DFT results

According to DFT (r2SCAN), Hf₂Co₂SbAs (#122) has a formation energy of -0.73 eV/atom.
According to DFT-PBE, BaMn3S4 (P2/c) has a volume of 24.4 A^3/atom.
According to r2SCAN+rVV10, the magnesium zirconium nitride MgZr₂N (#194) has a mass density of 5.09 g cm⁻³, a ΔE vs. competing phases of 65 meV per atom, an E_coh of 5.65 eV/atom and an electronic DOS g(EF) of 0.47 per eV per atom.
According to r2SCAN+rVV10, alpha-tellurium monoiodide has a mass density of 5.42 g cm⁻³, a ΔE vs. competing phases of 8 meV per atom and an E_coh of 2.06 eV/atom. As measured, TeI (P-1) has a density of 5.41 g/cm³ (α, single crystal, observed density, direct density measurement).
According to r2SCAN+U, Rb2MgMnF6 (P4/mmm) has a mass density of 4.23 g cm⁻³ and a ΔE vs. competing phases of 1 meV per atom.
At the DFT (r2SCAN) level, Fe2GaGe (I4/mmm) shows a volume of 13.5 A^3/atom.
According to DFT (r2SCAN), the vanadium iridium boride V₂IrB₂ (#65) has a calculated band gap of 0.00 eV.
At the DFT (r2SCAN) level, CsLiCo4As4 (P4/mmm) shows a G-modulus of 27.4 GPa and a Young's modulus E of 71.8 GPa.